First-principles data

At the DFT-PBEsol level, a (001) slab of tetragonal Mo4AlS8 (molybdenum aluminum sulfide) (#119) (thickness t = 14.5 Å) shows a work function Φ of 5.04 eV.
According to r2SCAN+SOC, Au substituting for Pt (9-fold site) in HfPt2NiSi4 (Pm) (1 in 8) (remark: doubtful: it includes the strain energy of another functional's geometry) has an energy of substitution of 1.44 eV.
According to LC-ωPBE, Li2BaSrBi2 (C2/m) has a volume per atom of 30.5 Å^3/atom.
According to PET-MAD-S 1.6 (machine-learned potential), monoclinic Ag2SeS3 (#9) has a Hill shear modulus of 11.55 GPa, a Young's modulus (Voigt–Reuss–Hill average) of 30.80 GPa, an ω_max(Γ) of the simulation cell of 383.6 cm-1, a ν (Hill average) of 0.333, a polycrystalline longitudinal sound velocity of 3.125 km/s and an aggregate shear-wave velocity V_S of 1.564 km/s.
At the BEEF-vdW level, a sheet of Hf2TaSSe5 (Cm) (1 layer) (remark: doubtful) shows a work function Φ of 5.17 eV.
According to DFT-PBEsol, a (11-20) slab of rhombohedral Ru-Co-Ni-Al compound Ru2CoNi2Al3 (#160) (thickness t = 8.2 Å) has a net magnetic moment μ of 0.31 μB/atom.
According to PET-OMat-S (machine-learned potential), orthorhombic Eu-Zn compound EuZn2 (#74) has a volume per atom of 22.4 Å^3/atom.
According to DFT-PBEsol, a (110) slab of orthorhombic Ag2HgGeS2Te2 (#42) (thickness t = 6.0 Å) has a calculated lowest direct bandgap of 1.294 eV.
At the hybrid DFT (HSE06) level, a (10-10) slab of rhombohedral CaTaN2 (calcium tantalum nitride) (#166) (thickness t = 4.5 Å) shows a calculated band gap E_g of 0.00 eV.
According to PET-OMat-S (machine-learned potential), tetragonal Ba-Mg-Cu compound BaMgCu (#129) has a volume per atom of 30.8 Å^3/atom.
At the DFT-PBEsol level, a (11-20) slab of trigonal MgCrF6 (magnesium chromium fluoride) (#149) (thickness t = 12.0 Å) shows a work function Φ of 8.21 eV.
According to DFT (r2SCAN), a substitutional tungsten impurity at the vanadium site in orthorhombic VCrB2 (vanadium chromium boride) (#38) (1 out of 7) has a density of states within about 0.4 eV of the Fermi energy of 0.508 states/eV per atom.
According to TPSS, Y substituting for Ca in CaRuO3 (P6322) (1 in 6) has a density of states within about 0.4 eV of the Fermi energy of 0.572 states/eV per atom.
At the DFT (r2SCAN) level, a neutral Hf vacancy (site 1 of 3) in Hf3VC2As2 (P3m1) (32-atom cell, from the pure elements) shows a formation enthalpy of 5.19 eV.
According to DFT-PBEsol, Ag substituting for Ti in Ti2MoSb (P4/mmm) (1 in 16) has a density of states within about 0.4 eV of the Fermi energy of 0.707 states/eV per atom.
At the hybrid DFT (HSE06) level, Cl substituting for N (site 3 of 3) in Y2C3N6 (C2/m) (4.17% Cl) shows a lattice constant a of 14.39 Å, a b-axis length of 3.871 Å, a c of 5.167 Å, an average distance from the dopant site to its nearest neighbor of 2.666 Å and a ΔV/V (per-atom volumes) of 1.856 %.